First-principles data

LiSr2AgO4 [P4/mmm], -3% uniaxial deformation along [001]
functional: DFT (r2SCAN)
remark: without LO-TO splitting
maximum zone-center phonon frequency (no LO-TO splitting): 577 cm^-1